Computed values

Crystal; Symmetry; Case; Method; Remark; Result
NiIr₂; Immm, #71; (001)-oriented surface, 11.7 Å film; HSE06; -; N(E) within ~0.2 eV of EF 0.792 states/eV per atom
Co2Se3; -; (0001) film, about 10 Å thick; MVS; doubtful: the cells may differ in a second way, such as a distortion that only some of them made, so their differences needn't come from the stated change; N(E) within ~0.2 eV of EF 0.690 states/eV per atom
AgCo₂; P3̄m1, #164; (101̄0)-oriented surface, 6.8 Å film; PBEsol; -; "N(E) within ~0.2 eV of EF 0.948 states/eV per atom; spin polarization ratio near the Fermi energy -63.38 %; max. atomic spin moment ms 1.884 μB"
Pd₂MgAs; Cmcm, #63; -; LDA; -; N(E) within ~0.2 eV of EF 0.375 states/eV per atom
Sn₄SbAs₂; I4̄2m, #121; (101)-oriented surface, 5.2 Å film; r2SCAN; -; N(E) within ~0.2 eV of EF 0.502 states/eV per atom
Ti2VGe6; C222; -; WC; -; N(E) within ~0.2 eV of EF 0.396 states/eV per atom
Cu₂Pt₃W; P4/mmm, #123; (101)-oriented surface, 8.0 Å film; PBEsol; -; N(E) within ~0.2 eV of EF 0.690 states/eV per atom
Cu₄Ni₄Rh; I4/mmm, #139; (001)-oriented surface, 7.0 Å film; PBEsol; -; "N(E) within ~0.2 eV of EF 1.332 states/eV per atom; max. atomic spin moment ms 0.356 μB"
In3GaTe4; R-3m; -; r2SCAN; -; N(E) within ~0.2 eV of EF 0.379 states/eV per atom
Ru₆V₅Mg; Immm, #71; (001)-oriented surface, 12.6 Å film; r2SCAN; -; N(E) within ~0.2 eV of EF 0.816 states/eV per atom
NiPtFe₂; I4̄m2, #119; (100)-oriented surface, 7.3 Å film; vdW-DF2; -; "N(E) within ~0.2 eV of EF 0.903 states/eV per atom; spin polarization ratio near the Fermi energy -63.73 %; max. atomic spin moment ms 3.034 μB"
Pt₂Rh; I4₁/amd, #141; (001)-oriented surface, 17.4 Å film; HSE06; -; N(E) within ~0.2 eV of EF 1.212 states/eV per atom
Ni₂Mo; -; (001)-oriented film, about 11 Å thick, with Pt for the outermost Ni; SG4; -; N(E) within ~0.2 eV of EF 0.864 states/eV per atom
ScAuZnAl; -; (110) film, about 9 Å thick; PBEsol; -; N(E) within ~0.2 eV of EF 0.460 states/eV per atom
CaY2Te3; P-3m1; (11-20) surface, 8.7 Å film; r2SCAN; -; N(E) within ~0.2 eV of EF 0.490 states/eV per atom
Ag3O4; -; (010) film, about 9 Å thick; PBEsol+D3(BJ); -; N(E) within ~0.2 eV of EF 0.605 states/eV per atom